First-principles data

[r²SCAN] CrAu4 [I4/m] (remark: without LO-TO splitting): top optical phonon = 176 cm-1
[r²SCAN] RhLa₄O₇ [C2/m]: energy of formation = -3.2 eV/atom
[r2SCAN+rVV10] CoTb₇I₁₂ [R3̄]: vibrational free energy (50 K) = 16 meV/atom, vibrational free energy (100 K) = 7 meV/atom, vibrational free energy (200 K) = -26 meV/atom, vibrational free energy (298 K) = -70 meV/atom, vibrational free energy (600 K) = -251 meV/atom, vibrational free energy (1000 K) = -551 meV/atom
[HSE06 + spin-orbit coupling] Ba2Zn7F18 [P-1], electrons: Seebeck coefficient at 600 K (doping 1e+18 per cm³) = -492 μV/K, Seebeck coefficient at 600 K (doping 1e+19 per cm³) = -296 μV/K, Seebeck coefficient at 600 K (doping 1e+20 per cm³) = -122 μV/K
[r²SCAN] Sn₃O₄ [Pbam], at 300 K: cubic forces at classical thermal displacements percent of harmonic = 17, four phonon percent of heat carrying phonons scattering = 12, tunnelling percent of conductivity = 4
[r²SCAN] Ga₅P₃Se₃ [Pmm2] (remark: signs depend on the cell's orientation): ions' part of the Pockels coefficient (r51) = -0.14 pm/V, ions' part of the Pockels coefficient (r13) = -0.15 pm/V, ions' part of the Pockels coefficient (r42) = 0.57 pm/V, ions' part of the Pockels coefficient (r23) = 0.61 pm/V, ions' part of the Pockels coefficient (r33) = 0.20 pm/V
[r²SCAN] CrAuS₄ [P2/m], at 300 K: frequency below which heat is carried in 100 nm grains (50%) = 93 cm-1, frequency below which heat is carried in 100 nm grains (90%) = 176 cm-1
[r²SCAN] Y2CoGa8 [P4/mmm]: percent change of axes for 1 percent of volume (a) = 0.34, percent change of axes for 1 percent of volume (c) = 0.33